(11-20) BiAuSr surface in P-6m2, thickness t = 11.9 Å
functional: DFT-PBEsol
remark: doubtful
E_vac − EF: 3.45 eV